wurtzite-type AlN with boron substituted on 8.33% and gadolinium on 8.33% of the cation sites, no applied stress, one SQS realization with cell contents Al40B4Gd4N48 by HSE06 (remark: the same calculation in r2SCAN+rVV10 missed its lab check) => electromechanical coupling coefficient k_t² 8.8 %
Lu-doped wurtzite Al0.67Sc0.33N with Lu on 12.5% of cation sites, no applied stress, one SQS realization with cell contents Al26Sc16Lu6N48 by HSE06 (remark: the same calculation in r2SCAN+rVV10 missed its lab check) => electromechanical coupling coefficient k_t² 28.0 %
Sc-doped wurtzite GaN with Sc on 16.7% of cation sites, (0001) film, εxx = εyy = +1%, single SQS cell (Ga40Sc8N48) by LDA (remark: not checked against measurements) => electromechanical coupling coefficient k_t² 6.5 %
wurtzite Al0.75Sc0.25N with Si on 6.25% of the cation sites and compensating vacancies on 2.08% of the cation sites, (0001) film at +1% biaxial strain, one quasi-random Al32Sc12Si3N48 cell by LDA (remark: the same calculation in r2SCAN+rVV10 missed its lab check) => electromechanical coupling coefficient k_t² 25.1 %
Gd-doped wurtzite Al0.75Sc0.25N with Gd on 4.17% of cation sites, no applied stress, one SQS realization with cell contents Al34Sc12Gd2N48 by r2SCAN (remark: the same calculation in r2SCAN+rVV10 missed its lab check) => electromechanical coupling coefficient k_t² 14.1 %
Er-doped wurtzite AlN with Er on 41.7% of cation sites, no applied stress, one SQS realization with cell contents Al28Er20N48 by HSE06 (remark: the same calculation in r2SCAN+rVV10 missed its lab check) => electromechanical coupling coefficient k_t² 17.6 %
wurtzite-type GaN with lithium substituted on 12.5% and titanium on 25% of the cation sites, no applied stress, one SQS realization with cell contents Ga30Ti12Li6N48 by PBEsol (remark: not checked against measurements; functionals disagree widely) => electromechanical coupling coefficient k_t² 5.0 %
wurtzite GaN co-doped with Zn on 2.08% of cation sites and O on 2.08% of anion sites, no applied stress, one SQS realization with cell contents Ga47ZnN47O by PBEsol (remark: not checked against measurements) => electromechanical coupling coefficient k_t² 1.5 %
wurtzite-structure AlN with an overall cation-site Sc fraction of 33.3% and the dopants placed only in every other basal plane, σ = 0, Al32Sc16N48 supercell by LDA (remark: the same calculation in r2SCAN+rVV10 missed its lab check) => electromechanical coupling coefficient k_t² 17.2 %
wurtzite-type GaN with magnesium substituted on 37.5% and tungsten on 12.5% of the cation sites, no applied stress, one SQS realization with cell contents Ga24Mg18W6N48 by HSE06 (remark: not checked against measurements) => electromechanical coupling coefficient k_t² 8.0 %
wurtzite-type GaN with strontium substituted on 25% and zirconium on 25% of the cation sites, no applied stress, one SQS realization with cell contents Ga24Sr12Zr12N48 by HSE06 (remark: not checked against measurements) => electromechanical coupling coefficient k_t² 11.8 %
wurtzite-type AlN containing Hf at 6.25% of cation sites and charge-balancing cation vacancies at 2.08% of cation sites, (0001) film, εxx = εyy = +1%, single SQS cell (Al44Hf3N48) by PBEsol (remark: the same calculation in r2SCAN+rVV10 missed its lab check) => electromechanical coupling coefficient k_t² 14.0 %
wurtzite Al0.67Sc0.33N in which Zn replaces 18.8% of the cations and 6.25% of the N sites are left vacant for charge compensation, no applied stress, one SQS realization with cell contents Al23Sc16Zn9N45 by LDA (remark: the same calculation in r2SCAN+rVV10 missed its lab check) => electromechanical coupling coefficient k_t² 24.6 %
wurtzite-type AlN with zinc substituted on 16.7% and tantalum on 8.33% of the cation sites, no applied stress, one SQS realization with cell contents Al36Zn8Ta4N48 by PBEsol (remark: the same calculation in r2SCAN+rVV10 missed its lab check) => electromechanical coupling coefficient k_t² 8.0 %
wurtzite-type GaN with zinc substituted on 8.33% and tantalum on 4.17% of the cation sites, no applied stress, one SQS realization with cell contents Ga42Zn4Ta2N48 by r2SCAN (remark: not checked against measurements) => electromechanical coupling coefficient k_t² 1.7 %
wurtzite-type Al0.75Sc0.25N containing Hf at 6.25% of cation sites and charge-balancing cation vacancies at 2.08% of cation sites, (0001) film, εxx = εyy = -2%, single SQS cell (Al32Sc12Hf3N48) by r2SCAN (remark: the same calculation in r2SCAN+rVV10 missed its lab check) => electromechanical coupling coefficient k_t² 13.3 %
wurtzite AlN in which Be replaces 18.8% of the cations and 6.25% of the N sites are left vacant for charge compensation, no applied stress, one SQS realization with cell contents Al39Be9N45 by r2SCAN+rVV10 (remark: this method missed its lab check) => electromechanical coupling coefficient k_t² 6.8 %
wurtzite AlN with In on 8.33% of the cation sites, (0001) film at -3% biaxial strain, one quasi-random Al44In4N48 cell by PBEsol (remark: the same calculation in r2SCAN+rVV10 missed its lab check) => electromechanical coupling coefficient k_t² 2.7 %
wurtzite-type GaN with strontium substituted on 12.5% and hafnium on 12.5% of the cation sites, no applied stress, one SQS realization with cell contents Ga36Sr6Hf6N48 by PBEsol (remark: not checked against measurements) => electromechanical coupling coefficient k_t² 2.9 %
La-doped wurtzite AlN with La on 25% of cation sites, no applied stress, one SQS realization with cell contents Al36La12N48 by HSE06 (remark: the same calculation in r2SCAN+rVV10 missed its lab check) => electromechanical coupling coefficient k_t² 3.3 %
wurtzite-type GaN with lithium substituted on 4.17% and niobium on 4.17% of the cation sites, no applied stress, one SQS realization with cell contents Ga44Li2Nb2N48 by HSE06 (remark: not checked against measurements) => electromechanical coupling coefficient k_t² 1.9 %
Mg-doped wurtzite ZnO with Mg on 50% of cation sites, (0001) film, εxx = εyy = +3%, single SQS cell (Zn24Mg24O48) by LDA (remark: not checked against measurements) => electromechanical coupling coefficient k_t² 48.3 %
hexagonal wurtzite ZnO, (0001) film, εxx = εyy = +1% by LDA (remark: not checked against measurements) => electromechanical coupling coefficient k_t² 9.5 %
wurtzite GaN with Ca on 16.7% of the cation sites and Si on 16.7% of the cation sites, stress-free, one quasi-random Ga32Ca8Si8N48 cell by LDA (remark: not checked against measurements; functionals disagree widely) => electromechanical coupling coefficient k_t² 2.5 %
wurtzite-type GaN with magnesium substituted on 12.5% and silicon on 12.5% of the cation sites, no applied stress, one SQS realization with cell contents Ga36Mg6Si6N48 by HSE06 (remark: not checked against measurements) => electromechanical coupling coefficient k_t² 2.1 %
wurtzite AlN with Ga on 50% of the cation sites, stress-free, one quasi-random Al24Ga24N48 cell by PBEsol (remark: the same calculation in r2SCAN+rVV10 missed its lab check) => electromechanical coupling coefficient k_t² 3.3 %
wurtzite-type AlN with gallium substituted on 12.5% and lutetium on 12.5% of the cation sites, no applied stress, one SQS realization with cell contents Al36Ga6Lu6N48 by PBEsol (remark: the same calculation in r2SCAN+rVV10 missed its lab check) => electromechanical coupling coefficient k_t² 8.8 %
Er-doped wurtzite AlN with Er on 8.33% of cation sites, no applied stress, one SQS realization with cell contents Al44Er4N48 by HSE06 (remark: the same calculation in r2SCAN+rVV10 missed its lab check) => electromechanical coupling coefficient k_t² 9.2 %
wurtzite-type AlN with magnesium substituted on 16.7% and vanadium on 8.33% of the cation sites, no applied stress, one SQS realization with cell contents Al36Mg8V4N48 by r2SCAN+rVV10 (remark: this method missed its lab check) => electromechanical coupling coefficient k_t² 8.3 %
wurtzite GaN with Zn on 4.17% of the cation sites and Si on 4.17% of the cation sites, stress-free, one quasi-random Ga44Zn2Si2N48 cell by LDA (remark: not checked against measurements) => electromechanical coupling coefficient k_t² 1.7 %
wurtzite-type AlN with zinc substituted on 8.33% and hafnium on 8.33% of the cation sites, (0001) film, εxx = εyy = -2%, single SQS cell (Al40Zn4Hf4N48) by PBEsol (remark: the same calculation in r2SCAN+rVV10 missed its lab check) => electromechanical coupling coefficient k_t² 5.8 %
wurtzite-type AlN with strontium substituted on 8.33% and silicon on 8.33% of the cation sites, no applied stress, one SQS realization with cell contents Al40Sr4Si4N48 by r2SCAN+rVV10 (remark: this method missed its lab check) => electromechanical coupling coefficient k_t² 4.6 %